Simulation summary

Zr₃AgZn₂ (space group P4/mmm) was studied in DFT (LDA) (remark: doubtful: it relaxed to a cell whose proportions differ from the given one's by over 8%), where its ΔH_f equals -0.20 eV per atom.
Within PET-MAD-S 1.6 (machine-learned potential), LiAgGa₂Se₃Te (space group P1) is found to have a ΔH_f of -0.74 eV per atom.
Within DFT-HSE06, Hf₈CuRuRh₂ (space group I4/mmm) is found to have a ΔH_f of -0.52 eV per atom.
Within DFT-HSE06, Ca₂Co₃Cu (space group R-3m) is found to have a ΔH_f of -0.04 eV per atom.
SnPb₃S₃Se (space group R3m) was studied in MACE-MPA-0 (machine-learned potential), where its ΔH_f equals -0.51 eV per atom.
Cu₂Bi₂O₂SSe (space group P4mm) was studied in vdW-DF2, where its ΔH_f equals -0.76 eV per atom.
La2Zn2AsSbO2 (space group P4mm) was studied in DFT-PBEsol, where its ΔH_f equals -1.83 eV per atom.
Within r2SCAN+rVV10, La₂Ru₂Zn (space group Immm) (remark: doubtful: it includes the strain energy of another functional's geometry) is found to have a ΔH_f of -0.26 eV per atom.
Within r2SCAN+D3(BJ), As3SbSe2Te4 (space group R3m) is found to have a ΔH_f of -0.02 eV per atom.
SrAl₂H₂ (space group P-3m1) was studied in PET-OMAD-S (machine-learned potential), where its ΔH_f equals -0.33 eV per atom.
Within PET-OMAD-S (machine-learned potential), TaTi₃C₂N₂ (space group I4/mmm) is found to have a ΔH_f of -1.41 eV per atom.
Li₂CdGeS₂Te₂ (space group Fmm2) was studied in DFT-r2SCAN, where its ΔH_f equals -0.77 eV per atom.
I4BrF3 (space group Imm2) was studied in rVV10, where its ΔH_f equals -0.90 eV per atom.
Within DFT (LDA), Si₃Ge₄ (space group R-3m) (remark: doubtful: it includes the strain energy of another functional's geometry) is found to have a ΔH_f of 0.02 eV per atom.
Within r2SCAN+D3(BJ)-ATM, MgScSn₂ (space group P4/mmm) is found to have a ΔH_f of -0.43 eV per atom.
Within MACE-MPA-0 (machine-learned potential), Sn₃Si₅ (space group Cm) is found to have a ΔH_f of 0.12 eV per atom.
GaSbO₄ (space group P2₁/c) was studied in DFT-PBEsol, where its ΔH_f equals -1.66 eV per atom.
Within DFT-PBEsol, PbZn₃STe₃ (space group R3m) is found to have a ΔH_f of -0.34 eV per atom.
Within DFT-HSE06, Ba₄SiGe₃O₁₂ (space group P1) is found to have a ΔH_f of -2.54 eV per atom.
Zn₈Te₇S (space group P3m1) was studied in DFT-r2SCAN, where its ΔH_f equals -0.59 eV per atom.
Within DFT-HSE06, Zr₃Mn₂Pd (space group P4/mmm) is found to have a ΔH_f of 0.10 eV per atom.
Within PET-OMAD-S (machine-learned potential), Y₂Sc₂As₃S (space group Cmmm) is found to have a ΔH_f of -1.63 eV per atom.
CrFe₄Pd (space group F-43m) was studied in DFT-HSE06, where its ΔH_f equals 0.13 eV per atom.
Within LAK, Ca₂HfOS₃ (space group Immm) is found to have a ΔH_f of -2.44 eV per atom.
Within DFT-r2SCAN, Hf2Ta2CN3 (space group Pmmm) is found to have a ΔH_f of -1.37 eV per atom.
NbSnSSe₃ (space group P3m1) was studied in optB86b-vdW (remark: doubtful: it includes the strain energy of another functional's geometry), where its ΔH_f equals -0.61 eV per atom.
TiMo₃CN (space group Imm2) was studied in DFT-HSE06 (remark: doubtful: it includes the strain energy of another functional's geometry), where its ΔH_f equals -0.43 eV per atom.
Within MACE-MPA-0 (machine-learned potential), BaSr₂Ga₃Sn₃H₃ (space group R3) is found to have a ΔH_f of -0.51 eV per atom.
PdAuNiIn (space group Pmmm) was studied in DFT-HSE06 (remark: doubtful: it includes the strain energy of another functional's geometry), where its ΔH_f equals -0.33 eV per atom.
FePt₅ (space group Cmmm) was studied in DFT-r2SCAN, where its ΔH_f equals -0.22 eV per atom.
Within DFT-PBEsol, TaVWSi6 (space group Fmm2) is found to have a ΔH_f of -0.49 eV per atom.
Within PET-OMat-S (machine-learned potential), BaMg2Cu2 (space group I4/mmm) is found to have a ΔH_f of -0.06 eV per atom.